Simulation summary

dissociation of adsorbed HCOOH to adsorbed HCO and OH on the Rh(111) surface with CH$_{2}$CHCH$_{2}$ preadsorbed at a coverage of 3.0 nm⁻², simulation cell of 1.01 nm² in the surface plane by RPBE//rev-vdW-DF2 (remark: not checked against measurements) => reaction energy with each species adsorbed separately 0.30 eV
the reaction (Cp)* + O* → cyclo[CCHCHCHCH]* + OH* on Ru(0001) by r2SCAN+rVV10//rev-vdW-DF2 (remark: not checked against measurements) => reaction energy with each species adsorbed separately 1.09 eV
methylated amorphous SiO2 (a model of SiOCH), with 2.8 Si-CH3 and 1.4 OH per nm², reaction [C4H9O3P]H* + RuO4 → [C4H9O3P]ORuO2(OH)* at a full inhibitor layer of butylphosphonic acid (bound by BuPO3H2 + OH* → PC4H10O3* + H2O; 0.7 per nm²), 1.45 nm² cell by ωB97M-V//r2SCAN+rVV10 (remark: not checked against measurements; one patch of a glass that a learned potential made; the slab may have a lower form) => reaction energy from the separated reactants to the adsorbed products -2.71 eV
the reaction IrO3* → IrO2* + O* on Ir(111) by rev-vdW-DF2 (remark: this method puts whole depositions too far uphill) => reaction energy with each species adsorbed separately -0.89 eV
the reaction Co(tmeda)* → Co(CH3N(CH3)CH2CHN(CH3)CH3)* + H* on Co(0001), tmeda: tetramethylethylenediamine by RPBE//rev-vdW-DF2 (remark: this method puts whole depositions too far uphill) => reaction energy with each species adsorbed separately 1.03 eV
elementary step *Ir(CH$_{2}$CHCH$_{2}$)$_{2}$ + *H → *Ir(CH$_{2}$CHCH$_{2}$) + *CH$_{3}$CHCH$_{2}$ on the Si-terminated (011) surface of IrSi (b < a < c setting) by r2SCAN+rVV10//rev-vdW-DF2 (remark: this method puts whole depositions too far uphill) => reaction energy with each species adsorbed separately -0.32 eV
surface decomposition of SiFCH3* to SiCH3* + F* on the Si termination of CoSi2(111) by RPBE//rev-vdW-DF2 (remark: not checked against measurements) => reaction energy with each species adsorbed separately 0.01 eV
cleavage of fluorine from surface-bound AlHF$_{2}$, with AlHF and F both staying adsorbed, on RuAl(100) terminated by aluminum by RPBE//rev-vdW-DF2 (remark: this method puts whole depositions too far uphill) => reaction energy with each species adsorbed separately 0.37 eV
otherwise clean Si(001)-2×1 with one C atom in the nearest like top site not bonded to the site, reaction SiH2* → SiH* + H* (decomposition of an adsorbed fragment; the group's H moves to a surface Si atom that is two bonds from its site) bridging the two atoms of one dimer (Si and Si), 2.36 nm² slab cell by r2SCAN+rVV10 (remark: not checked against measurements) => reaction energy for forming the product at the most favorable site found -0.33 eV
cleavage of hydrogen from surface-bound Ta(CH$_{3}$)$_{2}$, with Ta(CH$_{2}$)(CH$_{3}$) and H both staying adsorbed, on Al$_{3}$Ta(110) terminated by aluminum by RPBE//rev-vdW-DF2 (remark: this method puts whole depositions too far uphill) => reaction energy with each species adsorbed separately 0.49 eV
the reaction Si3H8* → SiH3SiH2* + SiH3* on Si-terminated C54-TiSi2(111) precovered with 8.8 Br per nm², 1.36 nm² cell by optB88-vdW//rev-vdW-DF2 (remark: not checked against measurements; the surface itself rearranges; the layer rearranges into a lower form than its reference; it may split as it lands; the layer rearranges into a higher form than its reference, and a lower one may exist; an adsorbed state may be short-lived; the layer has a lower arrangement that the search missed; the search may have missed a lower arrangement of the layer; may include a further rebuilding of the surface; the layer is metastable) => reaction energy with each species adsorbed separately 1.07 eV
amorphous Si3N4 with 4.3 NH2 and 4.3 NH per nm², reaction N-H* + Hf(NMe2)4 → N-Hf(NMe2)3* + HNMe2 (Hf(NMe2)4 = tetrakis(dimethylamido)hafnium) at a full inhibitor layer of HCOOH (bound by HCOOH + NH2* → CHO2* + NH3; 4.3 per nm²), less one molecule per cell,, 1.16 nm² cell by rev-vdW-DF2//r2SCAN+rVV10 (remark: not checked against measurements; its edge-sharing tetrahedra may be unusually reactive; one patch of a glass that a learned potential made; the slab has a lower form) => reaction energy from the separated reactants to the adsorbed products -0.82 eV